Computed values

With r2SCAN, static, by perturbation theory, we obtain for ZnGaAsTe [Cc] a powder-averaged static SHG coefficient of 92.41 pm/V and a max. static d_eff (all polarizations parallel) of 133.17 pm/V.
With r2SCAN, harmonic, we obtain for MgZrGe [#62] (element: Ge) a r2SCAN rms vibrational amplitude of Ge per Cartesian direction at 298 K of 0.076 Å.
Calculations on Pb3Sb2Te6 [#12] with hybrid DFT (HSE06) yield a calculated lowest direct bandgap of 1.10 eV.
With Boltzmann equation in PBEsol, we obtain for PbV2O6 [P-3] (temperature: 300) an average phonon thermal conductivity at 300 K from Boltzmann transport with the PBEsol functional of 2.97 W/(m K).
With a constant relaxation time in r2SCAN with spin-orbit coupling, we obtain for CsPbSb [Imm2] (temperature: 600, doping: 20) a thermopower at 600 K for electron doping of 10²⁰ cm⁻³ within the constant scattering time approximation of -309 uV/K and a Seebeck coefficient at 600 K and a hole concentration of 10²⁰ cm⁻³ in the constant relaxation time approximation of 250 uV/K.
With r2SCAN+rVV10, we obtain for brannerite-type MgV2O6 a density of 3.76 g cm⁻³, an E_hull (compound itself excluded from the hull) of -13 meV per atom and an energy of cohesion of 5.90 eV per atom.
Calculations on Na2Ni3S4 [#69] with DFT (r2SCAN) yield a calculated lowest direct bandgap of 0.76 eV.
Calculations on AgScO2 [#194] with DFT (r2SCAN) yield a density of 5.57 g cm⁻³, an E_hull (compound itself excluded from the hull) of -32 meV per atom and an energy of cohesion of 5.64 eV per atom.
Calculations on Rb2HgF4 [#139] with r2SCAN, of the electrons alone, at long wavelengths yield a linear birefringence of 0.040 and a refractive index n of 1.547.
With DFT (r2SCAN), we obtain for Mg6SbP2 [#71] a heat of formation of -0.3 eV per atom.
With PET-OMAD, anharmonic (SCPH), static frequency at 300 K (on a structure that the potential relaxed and DFT didn't), we obtain for NaSnSb [#186] (temperature: 300) a static frequency of the lowest Γ-point optical phonon at 300 K from SCPH with a machine-learned potential of 26 cm⁻¹.
Calculations on Rb3TaS4 [#62] with hybrid DFT (HSE06) yield a calculated energy band gap of 3.8 eV.